We ran a mean-field microkinetic model on r²SCAN+rVV10//rev-vdW-DF2 (worse than guessing on published processes) on thermal ALD of RuAl on Al-terminated RuAl(100) from RuCl4, then Al(CH3)3 (doses: 10 Pa for 2 s then 100 Pa for 10 s, with 5 s purges) (remark: this model missed its lab check; growth from the precursor alone may be false; the precursor may be bound too weakly, as this method favours another spin; saturation is unsure, as dense layers rebuild the surface; no growth of RuAl, with solid C favoured; that may be false, as this functional puts deposition too far uphill) and found that its net growth per cycle (GPC) of Al at 100 °C is 0.00 atoms/nm² and its net growth per cycle (GPC) of Ru at 100 °C is 0.00 atoms/nm². When the gas-phase ligand exchange AlF3 + SiCl4 → AlClF2 + SiCl3F is calculated with transition-state theory with Eckart tunneling on CCSD(T)//ωB97X-D3(BJ) (remark: not checked against measurements), the log10(k$_{∞}$/cm³ molecule⁻¹ s⁻¹) at 100 °C is -16.6, the log10(k$_{∞}$/cm³ molecule⁻¹ s⁻¹) at 200 °C is -16.1, the log10(k$_{∞}$/cm³ molecule⁻¹ s⁻¹) at 300 °C is -15.7 and the log10(k$_{∞}$/cm³ molecule⁻¹ s⁻¹) at 400 °C is -15.4. We ran PBE0-D3(BJ) on gaseous NiO and found that its Ni-O coordination bond length, from central Ni to ligand O is 1.597 angstrom, its q$_{IAO}$(Ni) of the central atom is 0.70 e and its q$_{Bader}$ of the central Ni is 0.69 e. When CH2CH adsorbed on Mo(321) is calculated with optB88-vdW//rev-vdW-DF2 (remark: the same calculation in rev-vdW-DF2 missed its lab check; some starts fell apart, so it may be short-lived), the formation energy ΔE$_{f}$ with respect to gaseous CH$_{4}$ and H$_{2}$ is 0.97 eV. We ran r2SCAN on an In atom (with a share of the trapped electrons; neighbours O at 2.10, 2.16, 2.27 and 2.47 Å; nearest metal Zn at 2.61 Å; 3.24 Å from the defect) at interstitial H (charge -1; as a hydroxyl; nearest metals In at 2.7 Å, In at 2.8 Å, In at 2.9 Å, In at 3.0 Å and Zn at 3.1 Å) in amorphous indium gallium zinc oxide with an atomic ratio of In:Ga:Zn = 3:1:1 (remark: such values missed their lab check, which had only other elements; a learned potential made the glass; metals trap two of the electrons, and in HSE06 such forms are almost never as stable as charge +1; includes a lasting rearrangement of the glass) and found that its ¹¹⁵In quadrupolar coupling constant C_Q is -403 MHz and its asymmetry parameter of the nuclear quadrupole interaction is 0.17. When the gas-phase reaction Sn(iBu)4 → Sn(iBu)3 + iBu is calculated with PBE0-D3(BJ), the ΔH$_{diss}$(298 K) of the bond is 270.2 kJ mol⁻¹ and the molar reaction entropy Δ_rS_m at 298 K and 1 bar is 213 J/(mol K). We ran PBEsol on a free-standing 0.61 nm diameter [110] nanowire of cobalt (Fm$\bar{3}$m) (7 atoms per repeat, 300 K, current along the wire, by projection on atomic spheres) (remark: a lower magnetic state may have been missed) and found that its relative contribution of under-coordinated atoms to the ballistic conductance is 88.0 %. We ran r²SCAN-D4/SMD//B3LYP-D4 on aqueous Si–N bond cleavage in Si(NHSiH$_{3}$)(NH$_{2}$)$_{2}$-NH$_{2}$ (Si3N4 cluster model) by H2O with the assistance of H$_{3}$PO$_{4}$ (3 further explicit waters, etchant at 1 mol/L, associative path) (remark: this method missed its lab check; in ωB97M-V/SMD it lies below a neighboring minimum, so is no barrier from that side) and found that its free energy at 25 °C of the second activated complex (2 hydrogen transfers) relative to the sum of the individual reactant free energies is -37.3 kJ mol⁻¹. We ran r²SCAN+rVV10 on a full inhibitor layer of 3-hexyne (bound by hexyne + H* → C6H11*) on Si(100) (2×1) reconstructed surface with every dimer atom capped by one H (1.18 nm² cell, 3.4 molecules per nm²) (remark: this layer may not form) and found that its largest opening diameter after removal of the most weakly bound molecule is 3.5 angstrom, its van der Waals surface coverage is 0.96, its D$_{max}$ of the openings in the layer is 1.1 angstrom and its mean height of the topmost atoms of the molecules above the surface is 5.9 angstrom. When the intermediate in the aqueous cleavage of the Sn-O bond of Sn(CH3)(OH)2-OSn(OH)2CH3 (a cluster model of a tin-oxo resist) by Cl⁻ (3 further explicit waters, etchant at 1 mol/L, a path on which the metal first binds the new group; at this point: with the bond whole and a new group other than water on the metal) is calculated with ωB97M-V/SMD//B3LYP-D4, the Sn-O Wiberg bond order (bond to the leaving group) is 0.39, the intrinsic atomic orbital partial charge on the central tin atom is 1.73 e, the IAO-derived partial atomic charge on the O being displaced is -0.89 e and the bond order (Wiberg) of the new Sn–Cl linkage is 0.55. When a Zn atom (bonded to 3 O; 3.88 Å from the defect) at an O vacancy holding two H (charge 0; as two H on metals; the missing O was bonded to 1 In and 3 Zn; nearest metals Zn at 1.9 Å, Zn at 2.1 Å, Zn at 2.3 Å, In at 2.6 Å and Zn at 3.1 Å) in amorphous indium gallium zinc oxide with an atomic ratio of In:Ga:Zn = 1:1:4 is calculated with LAK on r²SCAN geometries (remark: such values missed their lab check; a learned potential made the glass), the ⁶⁷Zn quadrupolar coupling constant C_Q is 45.1 MHz. When a C atom (in a molecule with no bond to the surface; bonded to H and 2 C; one of 2 alike) of intact adsorbed thiophene on a-Al$_{2}$O$_{3}$ with OH coverage of 7.2 nm⁻² (coverage 0.90 per nm²) is calculated with r²SCAN ΔSCF on r²SCAN+rVV10 geometries (remark: its lab check passed, but had no case like this; one small patch, and a learned potential made the glass; the surface is metastable, as it has a lower form; a bond of the surface opens), the C 1s XPS peak position on a binding-energy scale zeroed at the adsorbate-free surface's vacuum level and calibrated with one measured line is 289.60 eV. We ran ωB97X-D3(BJ) on gaseous GeCl2(PH3)⁻ (doublet, in loosely held pieces, anion of: dichloro(phosphine)germanium) and found that its distance between the closest pair of germanium and chlorine atoms is 2.311 angstrom and its interatomic distance d(Ge-P) is 3.602 angstrom. We ran PBEsol at r²SCAN's lattice on Ge on Si's site next to interstitial H in 4H-SiC (P63mc) (4H polytype, charge +1, Cs symmetry, local vibrational mode: the 2nd highest of 2, a bend or wag of H across its bond to C) and found that its harmonic wavenumber is 906 1/cm. We ran scalar-relativistic ωB97M-V on the isolated neutral O–Ta diatomic system (lowest electronic state found, classical scattering by the repulsive part of the potential, by centre-of-mass energy) (remark: not checked against measurements) and found that its σ$_{m}$ at 100 eV is 2.71 Å², its σ$_{m}$ at 300 eV is 1.72 Å², its σ$_{m}$ at 1000 eV is 0.909 Å² and its σ$_{m}$ at 3000 eV is 0.442 Å². When monoclinic (P21/c) ZrO2 with Y on 3.12% of the cation sites and F on 1.56% of the anion sites (stress-free, one quasi-random Zr31YO63F cell) is calculated with PBEsol (remark: not checked against measurements), the shortest lattice parameter of the pseudocubic cell is 5.141 angstrom, the b$_{pc}$ (a$_{pc}$ ≤ b$_{pc}$ ≤ c$_{pc}$) is 5.215 angstrom and the longest pseudocubic axis is 5.307 angstrom.